First-principles data

## MnWO4 (F-43m)
HSE06 results
magnetic moment per atom: 0.00 μB per atom

## NbRuSi (P-62m)
r²SCAN results
magnetic moment per atom: 0.00 μB per atom

## Na5LiAs (P4/nmm)
PBE results
magnetic moment per atom: 0.00 μB per atom

## cesium chlorate (R3m)
r²SCAN results
magnetic moment per atom: 0.00 μB per atom

## CsMgAs (P63/mmc)
HSEsol results
magnetic moment per atom: 0.00 μB per atom

## NaBaVO4 (P-1)
r²SCAN+U results
magnetic moment per atom: 0.00 μB per atom

## CsAg2I3 (P-4m2)
r²SCAN+rVV10 results
magnetic moment per atom: 0.00 μB per atom

## Co5Al3O12 (C2/m)
r²SCAN+U results
magnetic moment per atom: 0.00 μB per atom